We ran PBE+D3 on the Hg6SeTe5(010) surface (Cm) (slab thickness = 13.7 Å) and found that its calculated minimum direct band gap is 0.272 eV.

When a freestanding sheet of BiSbTe3 (R3m) (thickness 1 layer) is calculated with PBE+D3, the calculated minimum direct band gap is 1.054 eV.

We ran GLLB-SC on the TiPdSi(110) surface (F-43m) (slab thickness = 10.3 Å) and found that its calculated minimum direct band gap is 0.464 eV.

In experiments on bulk Mg3P2 (Ia-3), the band gap is 1.6 eV (approximate value). When the Mg3P2(111) surface (Pn-3m) (slab thickness = 10.4 Å) is calculated with PBE0@PBE, the calculated minimum direct band gap is 2.752 eV.